First-principles data

* Ca2Pd4As3 (I-4m2), (114) surface: r²SCAN E$_{surf}$ 0.87 J/m^2
* Ru$_3$YB$_2$ (P6/mmm), (10$\bar{1}$1) facet: GGA-PBEsol E$_{surf}$ 2.57 J/m^2
* CoBiTeO$_6$ (P$\bar{3}$1c): r2SCAN+U ε$_∞$ 5.51, lowest zone-centre optical mode frequency 78 1/cm, highest zone-centre vibrational frequency including the LO shift 713 1/cm, lowest polar phonon frequency 78 1/cm, static birefringence Δn(0) 1.111
* Ta$_2$ZrN (P4/nmm): r2SCAN+rVV10 unscreened plasma frequency along a 4.95 eV, b-axis plasma frequency 4.95 eV, c-axis plasma energy ħω_p 3.85 eV, plasma frequency maximized over polarization directions 4.95 eV